{"compound": "awaruite (FeNi3)", "method": "PW91", "density of states within about 0.2 eV of the Fermi level [states/eV per atom]": 0.791, "mean Fermi velocity [10⁵ m/s]": 3.018, "spin polarisation near the Fermi level [%]": -61.48, "largest spin moment on one atom [μB]": 2.801, "expt.": "ordered moment 2.97 μB (Cu3Au type, for Fe, ordered, neutron diffraction)"}